PBEsol predicts that the (100) ZrTaAg surface (space group P4/nmm) (film 8.5 angstroms in thickness) has a work function of 3.78 eV. BEEF-vdW gives the (110) FeRhAl$_{2}$ surface (space group P4/mmm) (film 6.2 angstroms in thickness) a work function of 4.87 eV. r2SCAN+D3(BJ) gives a sheet of TiSe2 (space group R-3m) (1 layer) (remark: doubtful) a work function of 5.41 eV. PBEsol predicts that the (010) surface of NbVC (space group C2/m) (9.0 Å film) has a work function of 3.50 eV. HSE06 gives a thin (110)-oriented layer of ordered SrMg$_{0.5}$Zn$_{0.5}$ (~14 Å thick, indexed on the ordered crystal's axes, outermost Zn replaced by Hg) a work function of 2.75 eV. HSE06 gives the (100) Ir$_{2}$Si surface (space group Pnma) (film 10.5 angstroms in thickness) a work function of 4.88 eV. HSE06 predicts that the (11$\bar{2}$0) Co$_{3}$PtNi$_{2}$ surface (space group P3m1) (film 6.4 angstroms in thickness) (remark: doubtful: the run may have ended in a false, metastable or unconverged electronic or spin state) has a work function of 4.31 eV. PBEsol gives the (100) Co$_{3}$Pt$_{4}$Ni surface (space group I4/mmm) (film 5.7 angstroms in thickness) a work function of 5.31 eV. mBEEF gives an atomically thin sheet of TaSe$_{3}$ (space group P2$_{1}$/m) (layer count 2) a work function of 5.39 eV. r²SCAN gives a (010) film of CaY2Te3 (about 9 Å thick, with Pb for the outermost Ca) a work function of 3.10 eV. HSE03 gives the (001) WPt$_{2}$ surface (space group Cmcm) (film 4.5 angstroms in thickness) a work function of 5.19 eV. r²SCAN predicts that a thin (110)-oriented layer of ScAuZnAl (approximately 9 Å thick, with Cd on the outermost Zn sites) has a work function of 4.19 eV. LDA gives the (311) Pt$_{3}$Al surface (space group Pm$\bar{3}$m) (film 7.0 angstroms in thickness) a work function of 5.43 eV. WC gives the (110) MgRuIrGe surface (space group F$\bar{4}$3m) (film 6.4 angstroms in thickness) a work function of 4.46 eV. PBEsol+SOC gives the (100) surface of UAsS (space group P4/nmm) (3.8 Å film) a work function of 4.97 eV. HSE06 gives the (110) surface of W5Mo (space group C2/m) (6.0 Å film) a work function of 4.13 eV. HSE06 predicts that the (11-20) surface of ScZn2 (space group P6/mmm) (6.4 Å film) has a work function of 4.19 eV. PBEsol predicts that the (100) AuAg$_{5}$Zn$_{6}$ surface (space group C2/m) (film 6.8 angstroms in thickness) (remark: doubtful: the k-mesh, or the interpolation on it, may be too coarse) has a work function of 4.71 eV. r²SCAN predicts that the (10$\bar{1}$0) Sc$_{2}$Ir$_{3}$Ga surface (space group P$\bar{3}$m1) (film 11.5 angstroms in thickness) has a work function of 3.97 eV. HISS predicts that the (0001) Pd$_{3}$In surface (space group P6$_{3}$/mmc) (film 6.8 angstroms in thickness) has a work function of 4.84 eV. vdW-DF3-opt2 gives the (110) Y$_{3}$PdAg$_{2}$ surface (space group P4/mmm) (film 10.0 angstroms in thickness) a work function of 3.52 eV. r2SCAN+SOC predicts that the (0001) surface of Au8AgZn6 (space group R-3) (10.6 Å film) has a work function of 4.69 eV. PBEsol gives the (100) Ta$_{8}$Pd surface (space group I4/mmm) (film 19.3 angstroms in thickness) a work function of 4.07 eV. PBEsol predicts that the (010) ZrTi$_{5}$C$_{6}$ surface (space group C2/m) (film 13.9 angstroms in thickness) has a work function of 4.10 eV. r2SCAN+rVV10 predicts that the (100) SrCo$_{2}$N$_{2}$ surface (space group I4/mcm) (film 12.0 angstroms in thickness) has a work function of 3.34 eV. optPBE-vdW predicts that an atomically thin sheet of TaMoSe$_{4}$ (space group Pm) (1L nanosheet) has a work function of 5.64 eV. PBEsol predicts that the (100) AuCuIn surface (space group I4mm) (film 8.5 angstroms in thickness) has a work function of 4.34 eV. HSEsol predicts that the (110) surface of Zr2Pt2GaSb (space group I-42d) (6.6 Å film) has a work function of 4.02 eV. PBEsol predicts that a thin (11$\bar{2}$0)-oriented layer of PtAg$_{3}$ (approx. thickness: 8 Å, orientation: {110} (parent cubic basis), substitution: Au for outermost Ag) has a work function of 5.00 eV. PBEsol predicts that the (10-11) surface of Ca3Mg4Y2 (space group P-3m1) (12.9 Å film) has a work function of 3.09 eV. optB88-vdW predicts that the (10$\bar{1}$0) Ta$_{3}$V$_{3}$Rh$_{2}$ surface (space group R32) (film 4.0 angstroms in thickness) has a work function of 3.90 eV. r2SCAN+rVV10 predicts that the (100) surface of Mg4NiO5 (space group C2/m) (8.6 Å film) (remark: doubtful) has a work function of 4.26 eV.